Calculated properties

compound; case; theory; result
AlH(CH3)2* → Al(CH3)2* + H* on I-precovered Al/Sc-terminated Al3Sc(111) (5.2 I/nm²); cell cross-section 1.16 nm^2; rev-vdW-DF2; "breaking Al-H bond distance at the TS 1.95 Å; imaginary frequency of the transition state (magnitude, rigid slab) 78 1/cm; Q_ads^TS (Bader, net) -0.19 e; zero-point energy correction to the forward activation energy -0.02 eV"
the reaction AlH(iPr-amd)* → Al(iPr-amd)* + H* on Al-terminated Ni2Al3(10-11); iPr-amd: N,N'-diisopropylacetamidinate; rev-vdW-DF2; "breaking Al-H bond distance at the TS 3.05 Å; imaginary frequency of the transition state (magnitude, rigid slab) 268 1/cm; zero-point energy correction to the forward activation energy -0.03 eV"